DFT results

Crystal; Symmetry; Theory; Remark; Magnetic moment per atom [μB/atom]
Be2Sc2Al4O11; C2/c, No. 15; r²SCAN; -; 0.0
Li13W15N28; P-3, No. 147; r²SCAN; -; 0.0
CsMg2RhSb3O11(OH); P-1; r²SCAN; -; 0.0
Bi2PtO4; P4/ncc; r²SCAN; -; 0.0
Co35BO36; Pm, No. 6; r2SCAN+U; the magnetic order is undecided; 0.0
Zn16Al15Ge2As15S16; R3m, No. 160; r2SCANh; -; 0.0
Ti3Mo4PtB8; Pmmm, No. 47; r²SCAN; -; 0.0
InZr2SiS2; P-3m1; r²SCAN; -; 0.0
Mn2FeNiGe2; P2_1/m, No. 11; r²SCAN; -; 1.5
NaTl2Sr(BO3)3; R3; r²SCAN; -; 0.0
Cu2V2O7; C2, No. 5; r2SCAN+U+rVV10; the magnetic order is undecided; 0.0
Yb3AsN; Pm-3m, No. 221; r²SCAN; -; 0.0